First-principles data

PBE+D3(BJ) run on W2MoReSe8 [P3m1, no. 156], under 4 GPa finished: electronic density of states near the Fermi level (within about 0.4 eV) = 0.247 states/eV per atom
SCAN run on W6Cr7 [R-3m, no. 166], biaxial ε∥ = +1.5%, (0001) plane (remark: doubtful: the average over energy may be far from the value at the Fermi level itself, and can even change the other way) finished: electronic density of states near the Fermi level (within about 0.4 eV) = 0.993 states/eV per atom
r2SCAN+rVV10 run on Sn4S6SeTe [P3m1, no. 156] finished: electronic density of states near the Fermi level (within about 0.4 eV) = 0.320 states/eV per atom
revPBE run on Ti3Cr3C2N4 [P3m1, no. 156] (remark: doubtful) finished: electronic density of states near the Fermi level (within about 0.4 eV) = 0.516 states/eV per atom, largest on-site spin moment = 2.108 μB
SCAN run on IrIn6Ge2O8 [Fm-3m, no. 225] (remark: doubtful) finished: electronic density of states near the Fermi level (within about 0.4 eV) = 0.119 states/eV per atom
vdW-DF-C09 run on Ga3SbB2N6 [P3m1, no. 156], using the Ga3AlB2N6 cell parameters finished: electronic density of states near the Fermi level (within about 0.4 eV) = 0.259 states/eV per atom
LAK run on monoclinic Nb6C5 [C2/m, no. 12] finished: electronic density of states near the Fermi level (within about 0.4 eV) = 0.327 states/eV per atom
PBEsol run on Ruddlesden–Popper Sr3Ru2O7 [I4/mmm, no. 139] finished: electronic density of states near the Fermi level (within about 0.4 eV) = 0.472 states/eV per atom, DOS spin polarization near EF = -14.63 %, largest on-site spin moment = 1.166 μB
PBEsol run on RuCo2NiSi8 [Cm, no. 8], under 8 GPa finished: electronic density of states near the Fermi level (within about 0.4 eV) = 0.331 states/eV per atom
PBE run on HfZrTaN3 [P3m1, no. 156] finished: electronic density of states near the Fermi level (within about 0.4 eV) = 0.365 states/eV per atom
r2SCAN run on InAgO [Cmme] (remark: doubtful: the average over energy may be far from the value at the Fermi level itself, and can even change the other way) finished: electronic density of states near the Fermi level (within about 0.4 eV) = 0.117 states/eV per atom
r2SCAN run on La3FeAl2O9 [P4/mmm, no. 123] finished: electronic density of states near the Fermi level (within about 0.4 eV) = 0.090 states/eV per atom, DOS spin polarization near EF = -33.61 %
PBE run on ZrTaC2 [P3m1, no. 156] finished: electronic density of states near the Fermi level (within about 0.4 eV) = 0.268 states/eV per atom, relative energy E_rel (reference: P-3m1 ordering) = -24.70 meV per atom
SCAN run on orthorhombic ZrRuP, under uniaxial strain of +1% in the [001] direction finished: electronic density of states near the Fermi level (within about 0.4 eV) = 0.516 states/eV per atom
r2SCAN run on CoPdSi [P-62m, no. 189], FM ordering finished: electronic density of states near the Fermi level (within about 0.4 eV) = 0.490 states/eV per atom, DOS spin polarization near EF = -57.19 %, largest on-site spin moment = 1.133 μB
AM05 run on PbSiCSn [Cm, no. 8], under 1.5 GPa finished: electronic density of states near the Fermi level (within about 0.4 eV) = 0.319 states/eV per atom